Q: What does WC give for CdHg3SSe3 in Pm (remark: doubtful: it includes the strain energy of another functional's geometry)?
A: The Cd4SSe3–Hg4SSe3 mixing energy (Pm endmembers as reference) is 1.738 meV atom⁻¹.

Task: estimate the WC result for Cd3HgSSe3 in Pm (remark: doubtful: it includes the strain energy of another functional's geometry).
Answer: Cd4SSe3–Hg4SSe3 mixing energy (Pm endmembers as reference) 6.106 meV atom⁻¹

Task: estimate the r²SCAN-L result for Cd2Hg2SSe3 in Pm.
Answer: Cd4SSe3–Hg4SSe3 mixing energy (Pm endmembers as reference) 3.789 meV atom⁻¹